Computed values

With DFT (r2SCAN), we obtain for TiMnFe4 (space group F-43m, no. 216) a net magnetic moment of 1.88 μB per atom. With DFT (r2SCAN), we obtain for Zr4Cu2In5 (space group C2/m, no. 12) a net magnetic moment of 0.00 μB per atom.